Computed values

| compound | space group | theory | states at the Fermi level [per eV per atom] |
|---|---|---|---|
| In$_8$IrLa$_2$ | P4/mmm, #123 | r2SCAN meta-GGA | 0.37 |
| Al$_4$InZn$_3$La$_2$ | P$\bar{4}$m2, #115 | r2SCAN meta-GGA | 0.24 |
| Ta3VMo | C2/m | r2SCAN meta-GGA | 0.80 |
| Sn$_4$Pt$_4$Y$_3$ | Immm, #71 | r2SCAN meta-GGA | 0.40 |
| AlLa$_2$ | Pnma, #62 | r2SCAN meta-GGA | 0.76 |
| Ag$_4$CuPd$_4$ | I4/mmm, #139 | r2SCAN meta-GGA | 0.31 |
| Pd$_4$Y$_5$Ge$_6$ | Immm, #71 | r2SCAN meta-GGA | 0.25 |
| Pd11In5 | P2/m | r2SCAN meta-GGA | 0.23 |
| Pd$_4$CaBa$_2$Ge$_3$ | P$\bar{4}$m2, #115 | r2SCAN meta-GGA | 0.53 |
| IrRh | I4$_1$/amd, #141 | r2SCAN meta-GGA | 1.00 |
| Sc6IrGe2 | P-62m | r2SCAN meta-GGA | 0.66 |
| Ga$_4$Pt$_6$Y | P$\bar{6}$m2, #187 | r2SCAN meta-GGA | 0.43 |
| Zn$_2$HfCa | P4/mmm, #123 | r2SCAN meta-GGA | 0.38 |
| TaMnCoIr | Pmmm | r2SCAN meta-GGA | 0.44 |
| Hf$_2$MgScN | P4/mmm, #123 | r2SCAN meta-GGA | 0.45 |
| AlV$_2$C | R3m, #160 | r2SCAN meta-GGA | 0.59 |